| Compound | System | Theory | Remark | Result |
|---|---|---|---|---|
| amorphous phase of InGaZnO₄ (3 K/ps quench) | O atom (neighbours Ga at 1.90 Å (which has 4 O), Ga at 1.98 Å (5 O), In at 2.20 Å (5 O), In at 2.23 Å (5 O); 2.24 Å from the defect) at an O vacancy (charge +2; the missing O was bonded to 3 In; nearest metals In at 1.9 Å, In at 2.3 Å, In at 2.3 Å, Ga at 3.0 Å and Ga at 3.5 Å) | r²SCAN ΔSCF | not checked against measurements; a learned potential made the glass; without the cell's charged background, about 0.2 eV higher per unit of positive charge | core-electron binding energy shift ΔCEBE of O 1s from the O mean in the defect-free film 0.87 eV |
| bare, unpassivated (101̄0) GaN | O atom (in C5H7O2; bonded to C, and to Ga of the surface; one of 2 alike) of reacted acetylacetone (enol) (split into C5H7O2 (on Ga) and H (on N)), adsorbed at a surface density of 1.01 × 10¹⁴ per cm² | PBEsol ΔSCF on r²SCAN+rVV10 geometries | not checked against measurements; other products may be lower | O 1s core-electron binding energy (CEBE) shift referenced to O attached to C in an isolated Hacac molecule -0.59 eV |